First-principles data

* triclinic Bi2 Cl8 Se3 Te1 in P1: r²SCAN+D3(BJ) hole effective mass (harmonic mean over directions) 1.532 m₀, energy of mixing ΔE_mix (reference states: BiTe2Cl4 and BiSe2Cl4, both in space group P-1) -12.37 meV per atom
* monoclinic Ti2Mo6Al intermetallic in C2/m: EAM (force field) G_VRH 78.66 GPa, Hill-averaged Young's modulus 203.8 GPa, Poisson's ratio (Voigt–Reuss–Hill average) 0.295, isotropic aggregate V_P 5.859 km/s, transverse acoustic velocity v_T in polycrystalline form 3.157 km/s, elastic Debye temperature θ_D 413.6 K
* M'-type gadolinium tantalate, Ti dopant on a Gd site, 1/4 substitution: DFT-r2SCAN total spin magnetic moment of the cell 22 μB, maximum atom-resolved spin moment 6.751 μB
* rhombohedral As1 Ga5 N1 P3 in R3m, (11-20) face, d_slab = 3.8 Å: DFT (LDA) (remark: doubtful: it includes the strain energy of another functional's geometry) γ_surf 0.58 J m-2
* Heusler FeCo2Ga, Ta dopant on a Ga site, 1/8 substitution: DFT (LDA) density of states within about 0.4 eV of the Fermi energy 0.878 states/eV per atom, spin polarization ratio near the Fermi energy -48.40 %, total spin magnetic moment of the cell 38.67 μB, maximum atom-resolved spin moment 2.653 μB
* tetragonal As2 Si1 Sr1 in I-42d, (1 1 0) face, d_slab = 12.6 Å: DFT (LDA) valence band maximum below the vacuum level 4.30 eV
* rhombohedral V6Fe7 intermetallic in R-3m: r²SCAN+rVV10 (remark: doubtful) density of states within about 0.4 eV of the Fermi energy 0.928 states/eV per atom, spin polarization ratio near the Fermi energy 10.82 %, maximum atom-resolved spin moment 2.524 μB
* GeBiSbTe4 in P2, neutral Sb-on-Bi antisite (site 1 of 2), 28-atom cell, from the pure elements: MACE-MPA-0 (machine-learned potential) E_f 0.21 eV
* tetragonal Mg1 Pb4 S4 Se1 in I4/m: PET-MAD-S 1.6 (machine-learned potential) G_VRH 22.17 GPa, Hill-averaged Young's modulus 57.67 GPa, highest Γ-point phonon frequency of the simulation cell 229.5 cm-1, energy of mixing ΔE_mix (reference states: Pb4MgS5 and Pb4MgSe5, both in space group I4) 2.291 meV per atom, Poisson's ratio (Voigt–Reuss–Hill average) 0.301, isotropic aggregate V_P 3.369 km/s
* rhombohedral CoPt2Pd intermetallic in R-3m, (11-20) face, d_slab = 4.1 Å: HSE12 theoretical band gap 0.00 eV
* orthorhombic Sc7AlN8 (scandium aluminum nitride) in Pmmm, neutral N vacancy defect (site 3 of 4), 32 atoms per supercell, pure elements as reference: AM05 (remark: doubtful: it includes the strain energy of another functional's geometry) E_f 3.98 eV
* trigonal Rb2LiTiCl6 (rubidium lithium titanium chloride) in P-3m1, (10-10) face, d_slab = 18.1 Å: HSE12s electron affinity 2.48 eV
* tetragonal Ti5Pd3 intermetallic in P4/mmm, neutral antisite Pd on the Ti sublattice (site 3 of 3), 32-atom host supercell: DFT-PBEsol density of states within about 0.4 eV of the Fermi energy 1.051 states/eV per atom
* tetragonal GaAl5P6 (gallium aluminum phosphide) in P-4m2, neutral P vacancy defect (site 2 of 3), 48-atom host supercell: DFT (LDA) (remark: doubtful: the moment doesn't fit the electron count, so bands are partly filled on this k-mesh) total spin magnetic moment of the cell 0.779 μB, maximum atom-resolved spin moment 0.039 μB
* monoclinic Y5Rh2O12 (yttrium rhodium oxide) in C2/m: DFT-PBEsol average bond length from Rh to its 6 closest atoms 1.959 Å
* hexagonal Al1 C2 Si1 Ti4 in P-6m2, neutral native C interstitial, 32-atom host supercell: DFT-PBEsol density of states within about 0.4 eV of the Fermi energy 0.428 states/eV per atom